- α-cristobalite SiO2(101) slab terminated by 4.9 single Si–OH groups per nm² of surface, etch step (*O)3Si(CF3) + H2O(g) → (*O)3Si(OH) + CHF3(g) (H2O replacing CF3), A_cell = 1.63 nm²: r2SCAN+rVV10 (remark: charges from the smooth valence density) q_Bader(reacting Si) at the TS 3.22 e, q_Bader(reacting C) at the TS 1.29 e, q_Bader(reacting O) at the TS -1.48 e, q_Bader(reacting H) at the TS 0.67 e
- β-Si3N4(0001) with 6.0 NH2 and 6.0 NH per nm², etch step (*N)2(*NH)Si(NH2) + HCl(g) + H2O(g) → (*N)2(*NH)SiCl + H2O(g) + NH3(g) (HCl replacing NH2, with H2O as the proton's relay), 1.50 nm² cell: r2SCAN+rVV10 (remark: the saddle covers only a later part of the step) net Bader charge on the reacting Si atom at the saddle point 3.01 e, net Bader charge on the reacting N atom at the saddle point -1.14 e, net Bader charge on the reacting Cl atom at the saddle point -0.73 e, net Bader charge on the reacting O atom at the saddle point -1.20 e